Crystal & Space group & Case & Method & Result & experimental value \\
\hline
WMoSi4 & P2 & -0.8% biaxial strain in the (001) plane & PET-OMAD-S (machine-learned potential) & strain-induced change in total energy 2.479 meV/atom; average of the two in-plane principal stresses (tension taken as positive) -3.780 GPa & - \\
NiPt & I4$_1$/amd & - & DFT (PBE) & theoretical band gap E$_g$ 0.00 eV & Pt0.5Ni0.5 (alloy, disordered fcc, Fm-3m): band gap 0 eV (a metal, no gap) \\
scandium orthoaluminate (ScAlO$_3$) & R3m & - & GW (G0W0@PBE) & theoretical band gap E$_g$ 6.21 eV & - \\
TiWO$_5$ & Pm & biaxial ε$_∥$ = -2%, (001) plane & r2SCAN meta-GGA & length of lattice vector a 6.021 angstrom; lattice parameter b 3.634 angstrom; unit cell dimension c 7.481 angstrom; ρ 6.330 g cm⁻³; average nearest-neighbour interatomic distance 1.838 angstrom; shortest Ti–neighbor distance in the first coordination shell 1.834 angstrom & - \\